Crystal, Space group, Case, Method, Remark, Result
cubic AlIrO6Sr2, Fm-3m, -, DFT (r2SCAN), -, "photon-energy span of the optically clear window above the lowest-lying plasmon mode 0.75 eV; chroma C* 12; CIELAB lightness 41; CIE a* -7; b* color value (+ yellow, − blue) -9; lowest principal plasma energy 0.47 eV"
tetragonal AuI, P4_2/ncm, -, DFT (r2SCAN), -, G-modulus 4 GPa; tensile modulus 10 GPa
cubic LiMg6N4, P-43m, -, DFT-PBEsol, -, volume 12.2 Å3/atom
tetragonal Ba3GaITe4, I4/mcm, (1 0 0) surface plane, DFT (r2SCAN), -, E_surf 0.30 J m⁻²
Sc6Fe16Ga7, Fm-3m, -, "a learned potential, at 300 K with vibrations, on a structure that the potential relaxed and DFT didn't", -, MLIP atomic volume at room temperature with phonon contributions 14.61 Å3/atom
trigonal KO3Tl5, P31m, -, HSE06 with spin-orbit coupling, -, difference between the direct and fundamental band gaps (HSE06+SOC) 0.00 eV; decrease in the HSE06 bandgap on including SOC 0.07 eV
orthorhombic InSSb, Pnma, -, HSE06+D3, relaxed again to a volume 8% smaller than its try's, "highest zone-centre vibrational wavenumber from HSE06, excluding the LO shift 290 cm^-1; HSE06 IR intensity ratio I_max/ΣI 36 %; maximum IR mode intensity calculated with HSE06 399 km/mol per formula unit; total IR intensity per unit volume (HSE06) 14.31 km/mol per Å³"
tetragonal As8Be2Ga3InSn2, P-4, (0 0 1) surface plane, DFT (r2SCAN), -, E_surf 0.87 J m⁻²
tetragonal Fe2IrLiO8Rh2, P4_32_12, -, r2SCAN+U, -, magnetic moment 0.00 μ_B/atom
trigonal AlF6LiMg, P312, -, DFT (r2SCAN), -, magnetic moment 0.00 μ_B/atom
trigonal Li8Sb, P-3m1, (11-20) surface plane, DFT (r2SCAN), -, electron work function 3.24 eV
Ag2CuAsSe4, I-4, (110) surface, r2SCAN+rVV10, -, E_surf 0.46 J m⁻²